Simulation summary

compound  symmetry  case  theory  remark  result  experimental value
Mg2Au3Zn  R-3m  -  PBEsol  -  calculated band-gap energy 0.0 eV  -
HfMoN₂  P3̄m1, No. 164  -  PET-MAD-S 1.6 (machine-learned potential)  -  average volume per atom 11 A^3/atom  -
B3P2N  Cmc21  -  GLLB-SC  -  orientationally averaged effective hole mass (harmonic average) 0.368 m_e  -
Cs₃K₃CoO₄  P6₃mc, No. 186  -  PBE+U  -  calculated lowest unoccupied minus highest occupied band energy on the Brillouin-zone sampling grid (can exceed the band gap, 0 if smaller than 0.1 eV) 0.70 eV  -
InBSb₂  P4̄m2, No. 115  ε_biax = +1% in the (001) plane  PET-OMAD-S (machine-learned potential)  -  average volume per atom 26 A^3/atom  -
Sr₂CaTi₃O₉  P4/mmm, No. 123  -  SevenNet-l3i5 (machine-learned potential)  -  formation energy from the elements -3.1 eV atom⁻¹  -
CoNi₂Si₆  I4/mmm, No. 139  -  SevenNet-0 (machine-learned potential)  -  formation energy from the elements -0.4 eV atom⁻¹  -
GeSi₂N₄  R3m, No. 160  at a pressure of 16 GPa  PBEsol  -  average electron effective mass 0.36 m_e  -
4H-Ge  P6₃/mmc, No. 194  ε_biax = +1% in the (0001) plane  PW91  without LO-TO splitting  highest phonon wavenumber at q = 0 (without LO–TO splitting) 267 cm-1  unstrained Ge (diamond, Fd-3m): highest zone-centre phonon = 300.7 cm⁻¹ (single crystal, 298 K, Raman scattering)
TaPtS₄  P2/m, No. 10  at a pressure of 2 GPa  LDA  -  N(E) within ~0.2 eV of E_F 0.558 states/eV per atom  -
NbMoS₃Se  P3m1, No. 156  ε_biax = -2.4% in the (101̄0) plane  GFN1-xTB (tight binding)  -  N(E) within ~0.2 eV of E_F 0.770 states/eV per atom; ΔE vs. the undeformed cell 8.249 meV/atom; direction-averaged in-plane stress σ_ip (positive for tension) -3.491 GPa  -
famatinite-type Cu₃AsSe₄  -  uniaxial strain ε = +1.5% along [001]  PBEsol  -  N(E) within ~0.2 eV of E_F 0.334 states/eV per atom; ΔE vs. the undeformed cell 0.617 meV/atom; axial stress under uniaxial loading (tensile positive) 0.636 GPa  -